formula, symmetry, system, theory, result
Ge5Si, P3m1, +2.25% biaxial strain in the (11-20) plane, PET-OMAD-S (machine-learned potential), total energy per atom referenced to zero strain 10.12 meV/atom; mean in-plane stress (negative in compression) 3.121 GPa
rhombohedral ordered Al₀.₅In₀.₅N, R3̄m, -, PET-OMat-S+D3(BJ) (machine-learned potential), V/N 10.4 Å^3/atom
rhombohedral WTiN, R3m, -, LDA, DOS near EF (about ±0.2 eV) 0.553 states/eV per atom; average Fermi velocity 4.079 10⁵ m/s
face-centered cubic platinum, -, -, r2SCAN, DOS near EF (about ±0.2 eV) 1.772 states/eV per atom; average Fermi velocity 4.277 10⁵ m/s